Computed values

a-GaZnO (Ga:Zn = 1:2), O atom (neighbours Zn at 1.95 Å (which has 4 O), Zn at 1.98 Å (3 O), Ga at 2.00 Å (4 O), Zn at 2.10 Å (4 O); 2.28 Å from the defect) at an O vacancy (charge 0; the missing O was bonded to 2 Ga and 2 Zn; nearest metals Ga at 1.5 Å, Zn at 1.5 Å, Ga at 1.9 Å, Zn at 2.9 Å and Ga at 3.5 Å), 1 eV broadening, energy scale calibrated to ZnO's measured peak by LAK with a full core hole on r²SCAN geometries (remark: not checked against measurements; a learned potential made the glass) → peak cross-section of the O K-edge absorption (1st of 4 peaks) 0.66 Mb, peak cross-section of the O K-edge absorption (2nd of 4 peaks) 1.01 Mb, peak cross-section of the O K-edge absorption (3rd of 4 peaks) 0.56 Mb, peak cross-section of the O K-edge absorption (4th of 4 peaks) 0.48 Mb